Calculated properties

Formula	Case	Functional	Remark	Result
reaction NiCp(NO)* → Ni(cyclo[CCHCHCHCH])(NO)* + H* on Ni/Si-terminated NiSi(111) precovered with 5.2 Cl per nm²	1.16 nm² of surface per periodic cell	r²SCAN+rVV10//rev-vdW-DF2	the same calculation in rev-vdW-DF2 missed its lab check on clean surfaces' barriers; the barrier may be too high, as the path starts above the reactants' lowest state; the layer rearranges into a higher form than its reference, and a lower one may exist; the search may have missed a lower arrangement of the layer	energy of the transition state relative to the gas-phase reactant 0.36 eV; energy of the transition state less that on the clean surface, both relative to the gas 1.94 eV
the reaction Ti(CH3)2Cp2* → Ti(CH3)Cp2* + CH3* on Si-terminated C54-TiSi2(111) precovered with 13.2 H per nm²	1.82 nm² cell	optB88-vdW//rev-vdW-DF2	the same calculation in rev-vdW-DF2 missed its lab check on clean surfaces' barriers; the layer has a lower arrangement that the search missed; the surface itself rearranges; counts from the reactant's rearranged layer; the top may be too high, as its layer is in a higher form than the reactant's; the search may have missed a lower arrangement of the layer; may include a further rebuilding of the surface; any barrier to entering the layer is left out; only an estimate, as no saddle converged	energy of the transition state relative to the gas-phase reactant 0.13 eV
the reaction SiH(CH3)3* → SiH(CH3)2* + CH3* on Mo(110) precovered with 10.7 F per nm²	1.12 nm² cell	optB88-vdW//rev-vdW-DF2	the same calculation in rev-vdW-DF2 missed its lab check on clean surfaces' barriers; the layer has a lower arrangement that the search missed; the layer rearranges into a higher form than its reference, and a lower one may exist; only an estimate, as no saddle converged	energy of the transition state relative to the gas-phase reactant 0.34 eV
bond-breaking step HCOOH* → CHOH* + oxygen adatom on ruthenium (0001) with a preadsorbed PF₃ density of 2.9 nm⁻²	1.02 nm² of surface per periodic cell	rev-vdW-DF2	this method missed its lab check on clean surfaces' barriers; any barrier to entering the layer is left out	energy of the transition state relative to the gas-phase reactant -0.18 eV
elementary step SiH₃Cl* → SiH₂Cl* + H* on the F-precovered (10.1 per nm²) Si-terminated RhSi(011) surface of MnP type, axes b < a < c	1.58 nm² of surface per periodic cell	optB88-vdW//rev-vdW-DF2	the same calculation in rev-vdW-DF2 missed its lab check on clean surfaces' barriers; the layer has a lower arrangement that the search missed; the saddle has no imaginary mode on a rigid slab; the surface itself rearranges; counts from the reactant's rearranged layer; may include a further rebuilding of the surface; any barrier to entering the layer is left out; the saddle is mainly another motion than the bond's breaking	energy of the transition state relative to the gas-phase reactant -0.54 eV
SiH₃N(CH₃)₂(a) → N(CH₃)₂(a) + SiH₃(a) on Si-terminated Mo₃Si(110) with 3.7 adsorbed PF₃ per nm²	1.35 nm² of surface per periodic cell	rev-vdW-DF2	this method missed its lab check on clean surfaces' barriers	energy of the transition state relative to the gas-phase reactant 0.00 eV; energy of the transition state less that on the clean surface, both relative to the gas 0.73 eV
H loss from SiH₃Cl* to give SiH₂Cl* and H* on the Si-terminated (112) facet of tetragonal-phase WSi₂ already carrying 18.5 W adatoms per nm²	1.24 nm² of surface per periodic cell	rev-vdW-DF2	this method missed its lab check on clean surfaces' barriers; the surface itself rearranges; the layer rearranges into a higher form than its reference, and a lower one may exist; the layer is metastable; only an estimate, as no saddle converged; a reactant or product has no intact minimum	energy of the transition state relative to the gas-phase reactant -2.59 eV
the reaction Ni(tmeda)Cl2* → NiCl2* + tmeda* on Al/Ni-terminated NiAl(110) precovered with 7.3 CH3 per nm²	1.64 nm² cell, tmeda: tetramethylethylenediamine	r²SCAN+rVV10//rev-vdW-DF2	the same calculation in rev-vdW-DF2 missed its lab check on clean surfaces' barriers; any barrier to entering the layer is left out; DFT didn't follow the whole path; may be bound too weakly, as this method favours another spin	energy of the transition state relative to the gas-phase reactant -0.34 eV